## monoclinic Co-Ni-Al compound Co₅Ni₂Al₅ (space group #5), neutral cobalt-site vacancy (V_Co) (next to 2 Al, 8 Co and 2 Ni), vs. pure elements, 36 atoms/cell
DFT (PBEsol) results
energy of formation: 1.56 eV